DFT-r2SCAN gives HfSc2Pt2Ag3 (Amm2) a volume of 18.9 A^3/atom.